DFT results

zinc-blende GaAs in F-43m, No. 216 by r²SCAN → density 5.27 g/cm³, energy above competing phases -450 meV/atom, cohesive energy 3.30 eV/atom [experiment: density 5.32 g/cm³ (cubic, 298 K), cohesive energy 3.26 eV per atom (bulk 3D crystal)]
L10 TiGa by r²SCAN → density 6.33 g/cm³, energy above competing phases -18 meV/atom, cohesive energy 4.29 eV/atom, states at Fermi level 0.61 per eV per atom
TiW7(111) slab in P4/mmm, No. 123 by r²SCAN → surface energy 3.8 J/m²
TlBaAg2Te4 in I4mm, No. 107 by r2SCAN+rVV10 → volume 30 Å³ per atom
C4H2O3 in P2_12_12_1, No. 19 by r2SCAN+rVV10 → net magnetic moment 0.0 μB per atom
AlSiPo in R-3m, No. 166 by r²SCAN → energy of the cheapest swap of two unlike atoms 0.86 eV
InNb3O9 in P2_1, No. 4 by HSE → net magnetic moment 0.0 μB per atom
CaCo2P2 in I4/mmm by r²SCAN → bulk modulus 100 GPa
Na2MgBr4 in I4/mmm, No. 139 by HSE → calculated least direct gap 4.77 eV
Ba2MnO4 in I4/mmm by r2SCAN+U → net magnetic moment 0.0 μB per atom
TlCu3Se2 in C2/m, No. 12 by HSE → calculated band gap 0.8 eV
ScCuGa5 in P4/mmm, No. 123 by r²SCAN → bulk modulus 86 GPa